Computed values

interstitial oxygen near the interfaces of SiO2 with the two polar faces of 4H-SiC (model 3), 0.3 Å into the 4H-SiC from interface 1, the Si face, (0001), of 4H-SiC against SiO2, bonded to 2 Si at charge 0, bonded to 2 Si at charge -2
functional: HISS
remark: one site in one model; a metastable level in HSE06; the defect moves or rebonds away from this site; its depth differs with its charge; the same calculation in HSE06 missed its lab check
trap energy ET − EV for the 0/-1 transition, with EV of 4H-SiC: 2.31 eV